Simulation summary

Hf2SnSe6 (space group C2/m), +3.6% shear strain between [010] and [100] by HSE06 → theoretical lowest direct bandgap 1.431 eV
InAg2Rh3 (space group P4/mmm) by SevenNet-0 (machine-learned potential) → elastic constant C44 75.26 GPa, Voigt-Reuss-Hill Poisson ratio ν_VRH 0.383